crystal; symmetry; system; method; remark; result
amorphous HfO2 with 6.7 OH per 100 Å² of surface; -; "reaction Ru(tmm)(CO)3 → Ru(tmm)(CO)2* + CO (Ru(tmm)(CO)3 = tricarbonyl(trimethylenemethane)ruthenium) at a full inhibitor layer of bis(dimethylamino)dimethylsilane (bound by SiMe2(NMe2)2 + H* → SiC4H12N* + C2H7N; 1.7 per nm²), less one molecule per cell,, 10 Pa gas pressure, 1.19 nm² cell"; transition-state theory on r2SCAN+rVV10; "not checked against measurements; a spectator ligand has slipped on or left its metal; one patch of a glass that a learned potential made; with estimated vibrations"; "Arrhenius parameter E_a for the rate constant from the adsorbed state at 250 °C 1.78 eV; log10(A / s⁻¹) for the reaction from the adsorbed state at 250 °C 13.1; decadic logarithm of the rate coefficient in s⁻¹ for reaction out of the adsorbed state at 250 °C -4.0; lg(k_rev/s⁻¹), T = 250 °C 4.7; log10 of the reaction probability at 250 °C -12.4"
the gas-phase dissociative electron attachment e⁻ + Ir(C5Me5)(C2H4) → Ir(C2H4) + C5Me5⁻; -; -; PBE0-D3(BJ)//ωB97X-D3(BJ); not checked against measurements; 0 K thermochemical limit for the reaction 2.85 eV
HfZrO4 (hafnium zirconate); Pc; hafnium–oxygen divacancy, ordered alloy, lowest-energy configuration for each charge state; r²SCAN; not checked against measurements; "relaxation volume ΔV_rel of the -2 charge state, Fermi energy at the valence band edge 5.9 Å^3; V_rel (q = -2, E_F = CBM) 1.7 Å^3; linear strain dependence of the formation energy under in-plane biaxial tension on (001), defect charge -2, Fermi level pinned at the valence band edge -1 meV/%; dE_f/dε (uniaxial stress ∥ [100], tensile ε > 0, q = -2, E_F = E_VBM) 25 meV/%"
the aqueous equilibrium [Ta(HPO4)(OH)3(H2O)2] ⇌ [Ta(HPO4)(OH)4(H2O)]⁻ + H⁺; -; ligand, in any protonation state: phosphate; ωB97M-V/SMD//B3LYP-D4 with no outer waters and a literature proton hydration energy; "this method missed its lab check; the method's mean absolute error on like measurements is 4.1 log units"; "dissociation constant (pKa, 25 °C) -0.3; standard reaction Gibbs energy at 25 °C -1.8 kJ/mol"
(10-14) MnCl2 surface; -; reaction Mn(hfac)2* → Mn vacancy + Mn(hfac)2(g) at a top Mn atom (originally bonded to 5 Cl), surface area of 1.58 nm² per cell; ωB97M-V//r2SCAN+rVV10; not checked against measurements; E_des of the etch product 2.33 eV
Ge (001) (2x1, otherwise H-covered, dimer partner of first atom: 1 As); -; reaction Cl* + H* → HCl(g) (recombinative desorption) at neighbouring atoms of two dimers in one row (Ge-Cl and Ge-H), As site unoccupied by H, 2.56 nm² periodic cell; RPBE//r2SCAN+rVV10; "r2SCAN+rVV10 missed its lab check on barriers; no saddle was found"; forward reaction barrier, E_a,fwd 1.57 eV
loss of one H atom from adsorbed C2H5 to the surface, forming CH3CH* and H*, on Si-terminated Mo5Si3(110); -; -; r2SCAN+rVV10//rev-vdW-DF2; "the same calculation in rev-vdW-DF2 missed its lab check; the barrier may be too low, as DFT didn't follow the whole path"; E_a from the adsorbed reactant 0.86 eV
O_i in a-In-Zn-O (In:Zn = 5:1); -; at a site where it rests at charge 0 as a peroxide ion, with O bonded to Zn at 2.05 Å, In at 2.30 Å, In at 2.37 Å, and O bonded to In at 2.12 Å, In at 2.23 Å, In at 2.39 Å, Fermi level at the conduction band minimum, against ½O2; r²SCAN; "a learned potential made the glass; not checked against measurements, and a related check on crystals missed; one site in one model"; E_f (q = 0) 1.00 eV
diamond cubic Si; Fd-3m; Ga on Si's site next to interstitial C, charge 0, spin 1/2, about C2v symmetry, nucleus: C with 2 Si at 1.82 Å and 1 Ga at 1.92 Å, part of the defect and with the most spin; HSE; -; "carbon-13 contact hyperfine coupling 64.3 MHz; dipolar part of the ¹³C hyperfine interaction, (A∥ − A_iso)/2 53.3 MHz; local spin population from Voronoi analysis 0.620 electrons; s-projected spin magnetization within the atom's PAW sphere 0.019 electrons; site-projected net spin of p character (PAW sphere) 0.306 electrons"
InGaZnO4 (amorphous, low density, 4.75 g/cm³); -; "O atom (neighbours Ga at 1.86 Å (which has 4 O), In at 2.10 Å (3 O), In at 2.19 Å (6 O); 2.96 Å from the defect) at an O vacancy holding one H (charge 0; as H on metal; the missing O was bonded to 2 In and 1 Zn; nearest metals Zn at 1.7 Å, In at 2.3 Å, In at 2.4 Å, Ga at 3.2 Å and Ga at 3.7 Å)"; LAK on r2SCAN geometries; "a learned potential made the glass; this form is never the stable one in HSE06"; "s-projected atomic spin population (PAW sphere) 0.009 electrons; spin-up minus spin-down p occupancy of the atom's PAW sphere 0.052 electrons"
Mo3Si (trimolybdenum silicide); Pm-3n; Mo vacancy; r²SCAN; this method missed its lab check on diffusion in compounds; effective defect formation energy in the stoichiometric compound at 300 °C 2.03 eV
H adatom on Ir(211) precovered with 5.5 H atoms per nm²; -; in-plane cell area 1.82 nm²; RPBE//rev-vdW-DF2; the same calculation in rev-vdW-DF2 missed its lab check on clean surfaces; ΔE_f (vs. H2(g)) -0.29 eV
reaction MoH((CH3)3CN)2Cl* → Mo((CH3)3CN)2Cl* + H* on Mo(110); -; -; harmonic transition-state theory on RPBE//rev-vdW-DF2; -; base-10 logarithm of the per-site reverse rate constant in s⁻¹ at 300 °C and unit coverages 9.6
reaction 17 NiSi(s) + Ni(tmeda)Cl2(g) → 9 Ni2Si(s) + 1/2 Si3N4(s) + 6 SiC(s) + 1/2 SiCl4(g) + 8 H2(g); -; tmeda: tetramethylethylenediamine; optB88-vdW//rev-vdW-DF2; this method missed its lab check, putting depositions too far uphill; "E_elec(products) − E_elec(reactants) -4.58 eV; ΔG_rxn (200 °C, each gas at 1 bar) -10.54 eV; ΔG_rxn (300 °C, each gas at 1 bar) -11.42 eV; ΔG_rxn (400 °C, each gas at 1 bar) -12.29 eV"
LaPd2Al2; P4/nmm; r2SCAN-optimized geometry; GGA-PBEsol; -; "G/A (ballistic) across (001) 0.297 ×10¹⁵ S/m²; G/A (ballistic) across (100) 0.702 ×10¹⁵ S/m²; G/A (ballistic) across (110) 0.673 ×10¹⁵ S/m²; G/A (ballistic) across (101) 0.660 ×10¹⁵ S/m²; G/A (ballistic) across (111) 0.651 ×10¹⁵ S/m²"
a-In-Ga-O (cation ratio In:Ga = 1:2); -; "O atom (neighbours Ga at 1.83 Å (which has 4 O), Ga at 1.87 Å (3 O), Ga at 1.92 Å (4 O); 3.03 Å from the defect) at an O vacancy (charge +1; the missing O was bonded to 2 In and 2 Ga; nearest metals Ga at 1.8 Å, In at 2.1 Å, In at 2.2 Å, Ga at 2.5 Å and Ga at 3.8 Å)"; r²SCAN; "not checked against measurements; a learned potential made the glass; this form is never the stable one in HSE06"; "one-third of the trace of the ¹⁷O hyperfine tensor -38.2 MHz; smallest-magnitude ¹⁷O A-tensor principal component -23.1 MHz; principal ¹⁷O HFCC (middle in magnitude) -23.3 MHz; ¹⁷O hyperfine principal value (largest in magnitude) -68.1 MHz"